DFT results

rev-vdW-DF2 gives the surface reaction SiI2N(CH3)2_ads → N(CH3)2_ads + SiI2_ads on C54 TiSi2(111), Si termination a N-Si distance in the transition state (breaking bond) of 2.97 Å, a magnitude of the transition state's imaginary frequency (rigid slab) of 132 cm-1, a net Bader charge on the adsorbate in the transition state of -0.89 e and a zero-point correction to the forward barrier of -0.05 eV. RPBE//r2SCAN+rVV10 gives the removal of one surface atom as SiBr4(g) on Si(100)-p(2×2) + 6.8 Br/nm², adsorbed on the bare buckled-dimer surface (1.18 nm² cell) (remark: not checked against measurements; an upper bound) a removal energy (at the easiest site found, with any ligands taken from the surface) of 4.18 eV. r2SCAN-D4/SMD//B3LYP-D4 gives water-induced rupture of the Si–Si bond in the model SiGe cluster SiH(GeH3)(SiH3)-SiH3 in aqueous medium (3 further explicit waters, in pure water, direct path with no adduct) (remark: this method missed its lab check; the change with temperature is unreliable) a log10 of the Eyring rate per bond in s⁻¹ (80 °C, in pure water) of -8.8 and a log10 of the Eyring rate per bond in s⁻¹ (160 °C, in pure water) of -6.3. scalar-relativistic ωB97M-V gives an isolated pair of neutral Nb and Re atoms (lowest electronic state found, head-on collision, by centre-of-mass energy) (remark: not checked against measurements) a distance of closest approach (at 300 eV) of 0.939 Å, a distance of closest approach (at 1000 eV) of 0.710 Å and a distance of closest approach (at 3000 eV) of 0.523 Å. a mean-field microkinetic model on RPBE//rev-vdW-DF2 (worse than guessing on published processes) predicts that the Al3Sc film grown by thermal ALD from successive ScBr3, AlCl3 and H2 exposures, in that order, on Al/Sc-terminated Al3Sc(111) (doses: 10 Pa for 2 s then 100 Pa for 10 s then 100 Pa for 10 s, with 5 s purges) (remark: this model missed its lab check; saturation is unsure, as dense layers rebuild the surface; etching; that may be false, as this functional puts deposition too far uphill; the amount may depend on the film's assumed reach) has a net Al growth per cycle (300 °C) of -11 atoms/nm², a net Sc growth per cycle (300 °C) of -3.8 atoms/nm², a net Al growth per cycle (400 °C) of -11 atoms/nm² and a net Sc growth per cycle (400 °C) of -3.8 atoms/nm². LAK on r2SCAN geometries predicts that an O atom (bonded to 2 In and 2 Zn at 1.99 to 2.15 Å) (the higher in coupling of 2 such) in amorphous mixed oxide of indium, gallium and zinc in the atomic proportions 5:1:6 (defect-free, quenched sample 2) (remark: such values missed their lab check; a learned potential made the glass) has a quadrupole coupling C_Q of ¹⁷O of -2.29 MHz. r²SCAN gives a freestanding (111) thin film (t = 0.41 nm) of nickel monoaluminide (NiAl) (Pm-3m) (5 atomic layers, both faces Al-terminated) a density of states at the Fermi level of 0.326 states/(eV atom). detailed balance with unit sticking on r2SCAN+rVV10//rev-vdW-DF2 predicts that SiH2Br2 surface species on a NbSi2(10-12) slab with silicon termination (remark: the same calculation in rev-vdW-DF2 missed its lab check on binding energies; some starts fell apart, so it may be short-lived) has a log10 of the desorption rate constant in s⁻¹ (200 °C) of 6.1, a log10 of the desorption rate constant in s⁻¹ (300 °C) of 7.9 and a log10 of the desorption rate constant in s⁻¹ (400 °C) of 9.2.